DFT results

| crystal | symmetry | case | theory | result | experiment |
|---|---|---|---|---|---|
| VWSiO5 | C2/c, monoclinic | - | HSE06 | theoretical least direct gap 1.30 eV; density 5.97 g/cm³; energy above competing phases 165 meV/atom | - |
| NbVO5 | P4/n, tetragonal | - | r2SCAN | density 4.03 g/cm³; energy above competing phases 7 meV/atom; cohesive energy 6.33 eV/atom | - |
| La2MnIrN4 | I4/mmm | - | r2SCAN | largest atomic moment 2.65 μB; magnetisation 0.00 T; size of the spin polarisation at Fermi level 0.00 %; lead of parallel spins over the best other order -18 meV per magnetic atom | - |
| Pb5O4 | C2/m, monoclinic | - | r2SCAN+rVV10 | net moment 0.0 μB per atom | - |
| CuV2S4 | F-43m | double counting: fixed, bands: r2scan, kelvin: 600 | r2SCAN+DMFT at 600 K with a fixed double counting, paramagnetic | paramagnet's gap by DMFT 0.0 eV; paramagnet's largest lasting local moment along one axis by DMFT 1.04 μB; largest instantaneous local moment along one axis by DMFT 2.03 μB | CuV2S4 (spinel, Fd-3m): band gap = 0 eV (a metal, no gap) |
| Sr7Cu4Tc6O21 | Fmmm, orthorhombic | - | r2SCAN+U | energy of formation -2.2 eV per atom | - |
| Au2SnMoS6 | P1, triclinic | - | r2SCAN+rVV10 | theoretical least direct gap 0.80 eV | - |
| Mo5P3 | P21/m, monoclinic | non-spin-polarized | r2SCAN+rVV10 | energy of formation -0.5 eV per atom | - |